Calculated properties

r2SCAN+rVV10 gives ZnCN2 (I-4m2) a density of 3.42 g/cm³, an energy above competing phases of 5 meV/atom and a cohesive energy of 4.91 eV/atom.
DFT (r2SCAN) predicts that NiIrBe3 (I4mm) has a net magnetic moment of 0.00 μB/atom.
DFT (r2SCAN) predicts that MgZnS2 (P-4m2) has an electronic permittivity by r2SCAN of 4.53.
HSEsol predicts that MgAuAlS3 (R3m) has a formation energy of -0.92 eV/atom.
Boltzmann equation in r2SCAN+rVV10 predicts that InGeSe3 (P-31m) has a share of the lattice thermal conductivity that is tunnelling between modes at 300 K by the Boltzmann equation in r2SCAN of 4.00 %, a ratio of the lattice thermal conductivity in r2SCAN with dispersion forces at 300 K in the best direction to that in the worst of 3.6, a mean width of the phonons, as a share of their frequency, in r2SCAN with dispersion forces at 300 K of 1.9 % and a mean lattice thermal conductivity at 300 K by the Boltzmann equation in r2SCAN of 3.43 W/(m K).
r2SCAN with the gap of HSE06, with independent particles gives NbBO4 (I41/amd) a highest principal long-wave refractive index of 2.28 and an energy of the single oscillator that stands for its dispersion of 8.7 eV.
r2SCAN+U predicts that Na2NiTiO4 (P2/c) has a net magnetic moment of 0.00 μB/atom.
r2SCAN+rVV10 gives LiGaGe2Si5As2 (P3m1) a formation energy of -0.15 eV/atom.
DFT (r2SCAN) predicts that CoNiSi4 (I41/amd) has a highest zone-centre line's slope with pressure of 4.09 cm⁻¹ per GPa, a highest zone-centre line's Grüneisen parameter of 1.76, a highest Raman-active line's slope with pressure of 4.29 cm⁻¹ per GPa, a least Grüneisen parameter of a zone-centre line above 50 cm⁻¹ of 1.31, a bulk modulus under hydrostatic pressure of 189 GPa and a highest vibration at Γ, without the longitudinal shift of 438 cm⁻¹.
DFT (r2SCAN) gives the (10-17) surface of Mn2Ni8Ga3Al2Si (R3m) a surface energy of 1.87 J/m2.
DFT (r2SCAN) gives the (311) facet of NdZrCrB6 (Pbam) a surface energy of 2.53 J/m2.
r2SCAN+rVV10 predicts that TlTe (R3m) has a bulk modulus of 22 GPa.
DFT (r2SCAN) predicts that PbAl2Te4 (I422) has a volume of 32.9 Å³/atom.
DFT (r2SCAN) gives the (20-21) surface of Pt2B (P63/mmc) a work function of 5.35 eV.
DFT (r2SCAN) gives TiCuAu3 (Cm) a shear modulus of 44 GPa and a Young's modulus of 121 GPa.
Boltzmann equation in PET-MAD, on a structure that the potential relaxed and DFT didn't gives Hg3TeO6 (R-3) (temperature: 300) a mean lattice thermal conductivity at 300 K by the Boltzmann equation in a learned potential of 1.61 W/(m K), a lattice thermal conductivity in its best direction at 300 K by the Boltzmann equation in a learned potential of 1.93 W/(m K), a lattice thermal conductivity in its worst direction at 300 K by the Boltzmann equation in a learned potential of 0.98 W/(m K), a ratio of the best direction's lattice thermal conductivity to the worst's at 300 K by the Boltzmann equation in a learned potential of 1.97, a mean lattice thermal conductivity with one isotope of each element at 300 K by the Boltzmann equation in a learned potential of 1.62 W/(m K) and a mean width of the phonons, as a share of their frequency, at 300 K by the Boltzmann equation in a learned potential of 1.82 %.
r2SCAN+rVV10 predicts that Cs2Hg2CdGeTe6 (C2/c) has a theoretical band gap of 0.60 eV.
DFT (r2SCAN) gives Bi8TiF6 (P4/nmm) a volume of 26.6 Å³/atom.
DFT (r2SCAN) predicts that ScZrPt2SnBi (P-4m2) has a volume of 22.2 Å³/atom.
DFT (r2SCAN) predicts that Ti2ONF2 (P4/mmm) has a formation energy of -2.97 eV/atom.
r2SCAN+rVV10 gives Hg3ZnS4 (Pmn21) a theoretical band gap of 0.41 eV.
DFT (r2SCAN) predicts that Cs3KHf2O6 (P63/mcm) has a density of 6.96 g/cm³, an energy above competing phases of 136 meV/atom and a cohesive energy of 5.30 eV/atom.
Boltzmann equation in r2SCAN, with Ag's mass set to 23 predicts that Ba4Y3AgAl4O15 (P3m1) (temperature: 300, mass of: Ag, mass: 23.0) has a share of the lattice thermal conductivity that is tunnelling between modes at 300 K by the Boltzmann equation in r2SCAN, with one element's mass changed of 53.52 %, a share of the heat-carrying phonons' scattering that is by four-phonon collisions at 300 K by the Boltzmann equation in r2SCAN, with one element's mass changed of 13.3 %, a free path beyond which half of the heat is carried at 300 K by the Boltzmann equation in r2SCAN, with one element's mass changed of 10.7 nm, a lattice thermal conductivity along a at 300 K by the Boltzmann equation in r2SCAN, with one element's mass changed of 1.08 W/(m K), a lattice thermal conductivity along b at 300 K by the Boltzmann equation in r2SCAN, with one element's mass changed of 1.08 W/(m K) and a lattice thermal conductivity along c at 300 K by the Boltzmann equation in r2SCAN, with one element's mass changed of 1.55 W/(m K).
DFT (r2SCAN) gives GaO (Pnnm) a bulk modulus of 26 GPa.
DFT (r2SCAN) predicts that CsSnBi (Pnma) (temperature: 300) has a lattice thermal conductivity in its best direction at 300 K by the Boltzmann equation in r2SCAN of 0.16 W/(m K), a mean lattice thermal conductivity with one isotope of each element at 300 K by the Boltzmann equation in r2SCAN of 0.14 W/(m K), a share of the heat-carrying phonons' scattering that is by four-phonon collisions at 300 K by the Boltzmann equation in r2SCAN of 16.0 %, a free path beyond which half of the heat is carried at 300 K by the Boltzmann equation in r2SCAN of 11.2 nm, a lattice thermal conductivity along a at 300 K by the Boltzmann equation in r2SCAN of 0.12 W/(m K) and a lattice thermal conductivity along b at 300 K by the Boltzmann equation in r2SCAN of 0.16 W/(m K).
DFT (r2SCAN) predicts that In2AsTe (R-3m) has a volume of 26.2 Å³/atom.
DFT (r2SCAN) gives CuPO3 (P212121) a density of 3.39 g/cm³, an energy above competing phases of 77 meV/atom and a cohesive energy of 4.86 eV/atom.
a calculation of effective masses (r2SCAN on HSE06's structure, without spin-orbit coupling) gives SiAs2O7 (P63/m) a density-of-states mass of the electrons of 0.55 mₑ, a density-of-states mass of the holes of 6.72 mₑ, a mean hole mass of 4.20 mₑ, an electrons' least distance to the next band, among the states near their edge of 0.83 eV, an electron mass in the lightest direction of 0.47 mₑ and an electron mass in the heaviest direction of 0.61 mₑ.
DFT (r2SCAN) gives LaAg3O6 (C2/m) a volume of 14.5 Å³/atom.
phonons at Γ and the response to a field (r2SCAN) predicts that YCuZnAs2 (P3m1) (temperature: 900, bands: hse06, carriers: electrons, doping: 19) has a static permittivity, as AMSET was given it of 26.9 and a polar phonon's effective energy of 27 meV.
DFT (r2SCAN) predicts that CuNiSe2 (P-3m1) has a formation energy of -0.22 eV/atom.
DFT (r2SCAN) predicts that BiRhTe (P213) has a density of 10.31 g/cm³, an energy above competing phases of -73 meV/atom and a cohesive energy of 3.75 eV/atom. Experiment gives BiRhTe (pyrite type) a density of 10.61 g/cm³ (298 K, X-ray density).